PbSnF8 [P4/mmm], (001) surface by band alignment in G0W0 (on r2SCAN's bands) => ionisation energy by G0W0 13.01 eV, electron affinity by G0W0 at the most stable face 7.43 eV
Zr2SiAs3 [Pmc2_1] by r2SCAN => volume 18.6 Å³ per atom
Pb6I3Br11 [C2/m] by r2SCAN+rVV10 => density 6.10 g/cm³, energy above competing phases 35 meV/atom, cohesive energy 2.85 eV/atom
hcp Ru(10-11) surface by PBE => work function 4.92 eV; vs lab value: Ru (P63/mmc): work function = 4.5 eV
CeRhSb [P6_3/mmc] by r2SCAN+rVV10 => magnetic moment 0.00 μB per atom
LiMgPtIn [F-43m] by r2SCAN+rVV10 => formation energy -0.68 eV per atom
Ti2AlN MAX phase(10-13) surface by r2SCAN+rVV10 => surface energy 2.43 J/m²
CaC2-type BaO2 by r2SCAN => formation energy -2.09 eV per atom; vs lab value: formation enthalpy = -151.9 kcal/mol (single crystal, 298 K)